r2SCAN gives Ba1 Fe1 La1 O6 Ta1 (No. 8) a net magnetization of 0.40 Bohr magnetons per atom. PBEsol predicts that Ca2 Mn1 O3 (No. 71) (+1.2% axial strain in the [010] direction) has a net magnetization of 0.00 Bohr magnetons per atom. r2SCAN gives Ti2Fe2Ir2SnAl (P-4m2) a net magnetization of 0.13 Bohr magnetons per atom. SOGGA predicts that Al6 Co5 Pt1 (No. 65) (pressure: 2 GPa) has a net magnetization of 0.11 Bohr magnetons per atom.